Within DD-PBE0 on HSE06 geometries, a pair made of a tantalum dopant on a hafnium site and an yttrium dopant on a hafnium site in o-hafnium oxide in Pca2_1, #29 (charge +1, spin 1/2, about C1 symmetry, nucleus: Ta with 7 O at 1.92 to 2.25 Å, part of the defect, 4.84 Å from the atom with the most spin) (remark: transition-metal guests' couplings missed their lab check; the PAW potential made test molecules' isotropic parts too large; the electron may be partly the host's own; the isotropic part lacks core polarization) is found to have an A_iso(¹⁸¹Ta) of 0.33 MHz.